Simulation summary

crystal; system; method; remark; result
gaseous Mo(cyclo[C(CHCH3)CHCHCHCHCH])(PhEt); PhEt: ethylbenzene; ωB97X-D3(BJ); -; electric dipole moment 0.64 D
shorted ferroelectric capacitor with P4mm BaTiO₃(001) meeting the terminal Ir plane of IrAl(001) at both interfaces; 17 cation planes thick, ending in TiO2, CsCl-type IrAl strained to fit the film, abrupt single-domain model; r2SCAN+rVV10; "not checked against measurements; the electrode is strained by up to 6.2%; carriers spilled into the film in r2SCAN+rVV10, so barriers and fields reflect a pinned band edge, not the interface"; ratio of the out-of-plane polarization in the middle of the film to that of the bulk 80 %
gaseous ScBr2(NH2)⁻; doublet, anion of: amidodibromoscandium; ωB97X-D3(BJ); -; "vibrational zero-point energy 0.676 eV; lowest harmonic wavenumber ν̃_min 55 1/cm; highest normal-mode frequency (harmonic) 3635 1/cm"
amorphous In-Ga oxide (In:Ga = 1:1); O atom (bonded to 2 In and 1 Ga at 1.84 to 2.12 Å), defect-free, quenched sample 3; DFT-r2SCAN; "such values missed their lab check; a learned potential made the glass"; "nuclear quadrupole coupling constant C_Q of ¹⁷O 3.75 MHz; quadrupolar asymmetry 0.14"